Computed values

SevenNet-l3i5 (machine-learned potential) predicts that Sc3SnN2 (P63/mmc) has a volume of 15.6 Å³/atom.
r2SCAN+D3(BJ)+SOC gives Au4CuBi4 (No. 121) (P = 2 GPa) a volume of 23.2 Å³/atom.
DFT-PBEsol gives La2Ni4ZnGa3 (P-4m2) a volume of 16.9 Å³/atom.
DFT-r2SCAN predicts that AlCo3 (Pm-3m) has a volume of 11.5 Å³/atom.
HSE12 predicts that Nb3Cu (P4/nmm) has a volume of 16.5 Å³/atom.
DFT-PBEsol predicts that MgCu3S2TeSe (Pm) has a volume of 20.6 Å³/atom.
N12 gives BaMoPO6 (No. 149) a volume of 13.4 Å³/atom.
rev-vdW-DF2 predicts that HfGeSeTe3 (No. 36) (P = 2 GPa) has a volume of 26.8 Å³/atom.